With DFT-r2SCAN, we obtain for a (100) slab of antiperovskite Cr₃NAs (5.3 Å thick film) (remark: doubtful: the cells may be in different spin or electronic states, so their differences needn't come from the stated change) a WF of 3.54 eV. Calculations on a neutral vacancy on the iron sublattice in intermetallic TiFeNiAl in No. 216 (32-site supercell, all Δμ = 0 relative to the elemental phases) with DFT-PBEsol yield an E_f of 0.66 eV. With DFT-HSE06, we obtain for a (100)-oriented slab of palladium nickel phosphide (PdNiP) (thickness ≈ 14 Å, indices referred to the ordered cell, Co substituted for the outermost Ni) a calculated VBM–CBM gap of 0.00 eV. Calculations on a (010) slab of ordered In₀.₂₅Al₀.₇₅As₀.₂₅Sb₀.₇₅ in No. 8 (10.8 Å thick film) with HSEsol yield a calculated Eg^dir of 1.444 eV. Calculations on titanium chromium carbide (TiCrC) in No. 160 with DFT-HSE06 yield a calculated VBM–CBM gap of 0.00 eV. Calculations on molybdenum on the tantalum site in intermetallic TaPd in No. 129 (site fraction 1/16) with r2SCAN+SOC (remark: doubtful: it includes the strain energy of another functional's geometry) yield a substitution energy E_sub of 1.10 eV. With MS0, we obtain for a (110) slab of intermetallic V₃Mo₂Ru in No. 123 (6.4 Å thick film) an electronic density of states near the Fermi level (within about 0.2 eV) of 0.980 states/eV per atom. Calculations on a neutral vacancy on the indium sublattice (site 4 of 4) in intermetallic CaCu₄In₈ in No. 12 (26-atom simulation cell) with DFT-PBEsol yield an electronic density of states near the Fermi level (within about 0.4 eV) of 0.340 states/eV per atom. Calculations on a (001) slab of intermetallic CrRh₂ in No. 139 (11.0 Å thick film) with vdW-DF-C09 yield a WF of 4.57 eV. Calculations on a (11-20) slab of intermetallic Co₃Ag in No. 187 (5.2 Å thick film) with DFT-r2SCAN yield a magnetization M of 1.41 μ_B/atom. Calculations on a (110) slab of lanthanum zirconium telluride (LaZrTe₃) in No. 12 (7.8 Å thick film) with DFT-PBEsol yield a WF of 4.48 eV. With DFT-HSE06, we obtain for a (110) slab of beryllium tin antimonide (BeSnSb₂) in No. 122 (14.9 Å thick film) a calculated Eg^dir of 0.781 eV.